First-principles data

According to DFT-r2SCAN, an O atom (of a hydroxyl; neighbours Zn at 2.05 Å (which has 4 O), Zn at 2.12 Å (5 O), Zn at 2.13 Å (5 O); H at 0.965 Å; 0.97 Å from the defect) at interstitial H (charge -1; as a hydroxyl; nearest metals Zn at 2.5 Å, Zn at 2.5 Å, In at 2.7 Å, Zn at 2.7 Å and Zn at 2.8 Å) in amorphous In-Ga-Zn oxide (In:Ga:Zn = 1:1:4) (remark: not checked against measurements; a learned potential made the glass; metals trap two of the electrons, and in HSE06 such forms are almost never as stable as charge +1; includes a lasting rearrangement of the glass; without the cell's charged background, about 0.2 eV higher per unit of positive charge; with the core hole its sign may differ) has an initial-state O 1s binding energy relative to the average for oxygen in the defect-free film of 0.38 eV and a ΔEB(O 1s, initial state) with respect to the same site in the defect-free cell of 0.63 eV.

At the BEEF-vdW on rescaled rev-vdW-DF2 geometries level, one indium atom incorporated substitutionally on the titanium sublattice 1.0 Å beneath the C49-TiSi₂(021) surface terminated by silicon (axes a < c < b, In relaxes off the site) (remark: the same calculation in rev-vdW-DF2 missed its lab check on pure metals; the real surface would probably be partly covered by its own adatoms) shows a substitutional impurity formation energy (μ_In set by gaseous InH₃ minus 3/2 H₂, μ_Ti by bulk solid Ti) of 0.14 eV.